DFT results

IrNiO<sub>6</sub>Pd [P-31c]
functional: r²SCAN+U
nickel site moment: -1.63 μB
palladium site moment: 0.04 μB
iridium site moment: 0.99 μB
oxygen site moment: 0.19 μB